* GaN (10$\bar{1}$0) surface, bare before adsorption, with 2.0 × 10¹⁴ Cl atoms/cm² adsorbed, reaction HCl(g) → Cl(surface) + 1/2 H2(g), simulation cell with a 0.99 nm² cross-section parallel to the surface: HSE06//r²SCAN+rVV10 (remark: not checked against measurements) mean reaction energy (from zero up to this coverage) -0.46 eV
* NH$_2$/NH-terminated β-Si$_3$N$_4$(10$\bar{1}$0) (4.5/4.5 per nm²) after swapping 4.5 NH$_2$ per nm² for Br, reaction NH2(surface) + 1/2 Br2(g) → Br(surface) + 1/2 N2(g) + H2(g), simulation cell with a 1.32 nm² cross-section parallel to the surface: rev-vdW-DF2//r²SCAN+rVV10 (remark: not checked against measurements) mean reaction energy (from zero up to this coverage) 0.38 eV
* rearranged form of bare C54-TiSi2(001), after adsorbing 7.7 Br per nm², reaction Br(g) → Br(surface), 1.57 nm² cell: RPBE//r²SCAN+rVV10 (remark: not checked against measurements; a rebuilt layer, which a real surface needn't reach) mean reaction energy (from zero up to this coverage) -2.63 eV
* diamond(100)-(2×1), with one H on each dimer atom, after replacing 7.9 H per nm² by Cl, reaction H(surface) + HCl(g) → Cl(surface) + H2(g), simulation cell with a 1.01 nm² cross-section parallel to the surface: HSE06//r²SCAN+rVV10 (remark: r2SCAN+rVV10 missed its lab check on metals) mean reaction energy (from zero up to this coverage) 1.04 eV, mean reaction energy (from 4.0 per nm² up to this coverage) 1.19 eV
* F-covered Ag(111) at a coverage of 1.2 F atoms/nm², starting from the clean surface, reaction 1/2 F2(g) → F(surface), simulation cell with a 0.86 nm² cross-section parallel to the surface: rev-vdW-DF2//r²SCAN+rVV10 (remark: r2SCAN+rVV10 missed its lab check) mean reaction energy (from zero up to this coverage) -2.55 eV
* α-quartz SiO$_2$(0001), F coverage 9.7 nm⁻², following replacement of 0.7 O nm⁻² with 2 F per replaced O, reaction O(surface) + 2 HF(g) → 2 F(surface) + H2O(g), simulation cell with a 1.44 nm² cross-section parallel to the surface: rev-vdW-DF2//r²SCAN+rVV10 (remark: not checked against measurements) mean reaction energy (from zero up to this coverage) -0.64 eV
* H-covered Ru(10$\bar{1}$0) at a coverage of 2.2 H atoms/nm², starting from the clean surface, reaction 1/2 H2(g) → H(surface), simulation cell with a 0.92 nm² cross-section parallel to the surface: r²SCAN+rVV10 (remark: this method missed its lab check; its electronic state is in doubt; r2SCAN+rVV10's magnetism here may be an artefact) mean reaction energy (from zero up to this coverage) -0.63 eV, mean reaction energy (from 1.1 per nm² up to this coverage) -0.64 eV
* F-covered W(100) at a coverage of 2.5 F atoms/nm², starting from the clean surface, reaction 1/2 F2(g) → F(surface), simulation cell with a 0.80 nm² cross-section parallel to the surface: rev-vdW-DF2//r²SCAN+rVV10 (remark: r2SCAN+rVV10 missed its lab check; r2SCAN+rVV10's magnetism here may be an artefact) mean reaction energy (from zero up to this coverage) -4.49 eV, mean reaction energy (from 1.2 per nm² up to this coverage) -4.55 eV